- W2Rh3Co3 (space group P-6m2), neutral W vacancy (site 1 of 2), 24-atom cell: AM05 mean density of states in a window of roughly ±0.4 eV centred on E_F 1.165 states/eV per atom, electron spin polarization in an energy window around E_F -5.76 %, total spin magnetic moment of the cell 2.856 μ_B, max. atomic spin moment m_s 0.364 μ_B
- Zr₅C₃Sn₂ (space group C2/m, no. 12): BEEF-vdW mean density of states in a window of roughly ±0.4 eV centred on E_F 0.309 states/eV per atom
- LaAu₄AgGa₂ (space group R3̄m, no. 166), neutral Ga-on-Ag antisite defect, 32 atoms/cell: DFT-r2SCAN mean density of states in a window of roughly ±0.4 eV centred on E_F 0.349 states/eV per atom
- TaGe₂ (space group P3₂12, no. 153), Sb dopant on a Ge site, 1 out of 18: OFR2 mean density of states in a window of roughly ±0.4 eV centred on E_F 0.318 states/eV per atom
- Ta3W4Mo (space group R3): DFT-HSE06 mean density of states in a window of roughly ±0.4 eV centred on E_F 0.608 states/eV per atom
- L12 VRh₃: LDA (VWN) mean density of states in a window of roughly ±0.4 eV centred on E_F 0.770 states/eV per atom
- D019 Fe3Sn (space group P63/mmc): HSEsol mean density of states in a window of roughly ±0.4 eV centred on E_F 0.353 states/eV per atom, electron spin polarization in an energy window around E_F -32.36 %, max. atomic spin moment m_s 3.012 μ_B; vs experiment: ordered moment 2.27 μB (D0_19, for Fe, 77 K)
- La₃PdAl₃Si₂ (space group P31m, no. 157), neutral Si-on-Al antisite defect, 27 atoms/cell: DFT-PBEsol mean density of states in a window of roughly ±0.4 eV centred on E_F 0.465 states/eV per atom
- Pd9Cu2Zn (space group P4/mmm), neutral H interstitial, 48-atom cell: r2SCAN+rVV10 mean density of states in a window of roughly ±0.4 eV centred on E_F 0.826 states/eV per atom
- BaPtGa₃ (space group I4mm, no. 107): DFT (LDA) mean density of states in a window of roughly ±0.4 eV centred on E_F 0.498 states/eV per atom
- Nb₂CN (space group P6₃/mmc, no. 194), B dopant on a C site, 1 out of 8: DFT-r2SCAN mean density of states in a window of roughly ±0.4 eV centred on E_F 0.365 states/eV per atom
- Zr₅Sb₄ (space group P6₃/mcm, no. 193): vdW-DF mean density of states in a window of roughly ±0.4 eV centred on E_F 0.606 states/eV per atom
- Pd₂In₃ (space group P3̄m1, no. 164): WC mean density of states in a window of roughly ±0.4 eV centred on E_F 0.285 states/eV per atom
- La₅Pd₂Ga (space group Fmmm, no. 69), neutral La monovacancy (14-fold site), 32 atoms/cell: BEEF-vdW mean density of states in a window of roughly ±0.4 eV centred on E_F 1.220 states/eV per atom
- In₂SnGeTe₄ (space group P2/m, no. 10): DFT-r2SCAN mean density of states in a window of roughly ±0.4 eV centred on E_F 0.386 states/eV per atom
- MgRu₂Ge₂ (space group P4/mbm, no. 127), Fe dopant on a Ru site, 1 out of 12: DFT-HSE06 mean density of states in a window of roughly ±0.4 eV centred on E_F 0.287 states/eV per atom
- Ti₆GaSn₂ (space group P31m, no. 157), neutral Ga-on-Sn antisite defect, 27 atoms/cell: DFT-r2SCAN mean density of states in a window of roughly ±0.4 eV centred on E_F 0.912 states/eV per atom
- Pt₂S₃ (space group R3̄m, no. 166), Rh dopant on a Pt site (3-fold site), 1 out of 12: optB88-vdW mean density of states in a window of roughly ±0.4 eV centred on E_F 0.251 states/eV per atom
- Ti2NbCo6Pt3 (space group Pm), Cu substituting for Pt (next to 8 Co, 2 Nb and 2 Ti), 1 in 6: DFT-PBEsol mean density of states in a window of roughly ±0.4 eV centred on E_F 0.889 states/eV per atom, electron spin polarization in an energy window around E_F -26.17 %, total spin magnetic moment of the cell 5.756 μ_B, max. atomic spin moment m_s 0.739 μ_B
- Zr2Pd9Al (space group P4/mmm), Sc substituting for Zr, 1 in 4: r2SCAN+SOC mean density of states in a window of roughly ±0.4 eV centred on E_F 0.414 states/eV per atom
- Mg₂Fe₃P (space group R3̄m, no. 166), neutral Fe monovacancy, 24 atoms/cell: DFT-r2SCAN (remark: not the ground state) mean density of states in a window of roughly ±0.4 eV centred on E_F 0.630 states/eV per atom, electron spin polarization in an energy window around E_F -38.96 %, total spin magnetic moment of the cell 23.17 μ_B, max. atomic spin moment m_s 2.411 μ_B
- Mo₂Ir₃B₅ (space group Imm2, no. 44), neutral C at an interstitial site, 50 atoms/cell: r2SCAN+SOC mean density of states in a window of roughly ±0.4 eV centred on E_F 0.380 states/eV per atom
- güggenite (MgCu₂O₃), C dopant on an O site (4-fold site), 1 out of 24: DFT-PBEsol mean density of states in a window of roughly ±0.4 eV centred on E_F 0.376 states/eV per atom
- Sc₂AgSi₂ (space group P4/mbm, no. 127): DFT-r2SCAN mean density of states in a window of roughly ±0.4 eV centred on E_F 0.454 states/eV per atom